Simulation summary

DFT (PBEsol) run on cobalt aluminide (CoAl) (space group Pm-3m, cubic), on the lattice of IrAl finished: near-Fermi-level density of states (DOS, window half-width ≈ 0.2 eV) = 0.591 states/eV per atom, average vF = 2.638 10⁵ m/s, maximum site-projected spin moment = 0.000 Bohr magnetons